Calculated properties

[PBEsol ΔSCF on r²SCAN+rVV10 geometries] bare β-Si3N4(0001), Si atom (in C2H7Si; bonded to H and 2 C, and to N of the surface) of reacted SiHMe3 (split into C2H7Si (on N and Si) and CH3 (on Si)), coverage 0.67 per nm² (remark: its lab check passed, but had no case like this; the surface is metastable, as it has a lower form; other products may be lower): core-level Si 2p3/2 binding energy (from the vacuum level of the adsorbate-free surface, calibrated to one measured line) = 107.20 eV, core-level Si 2p3/2 binding-energy shift (relative to the substrate's own line) = 0.47 eV
[r²SCAN ΔSCF on r²SCAN+rVV10 geometries] clean p(2×2)-reconstructed Si0.5Ge0.5(100) surface with asymmetric dimers, Si atom (in H6NSi2; bonded to 3 H and N; one of 2 alike) of reacted trisilylamine (split into SiH3 (on Ge) and H6NSi2 (on Si)), θ = 0.82 nm⁻² (remark: its lab check passed, but had no case like this; one random arrangement of the alloy; other products may be lower): core-level Si 2p3/2 binding energy (from the vacuum level of the adsorbate-free surface, calibrated to one measured line) = 105.69 eV, core-level Si 2p3/2 binding-energy shift (relative to the substrate's own line) = 1.48 eV, initial-state part of the Si 2p3/2 shift (relative to the substrate's own line) = -0.17 eV, final-state (screening) part of the Si 2p3/2 shift (relative to the substrate's own line) = 1.65 eV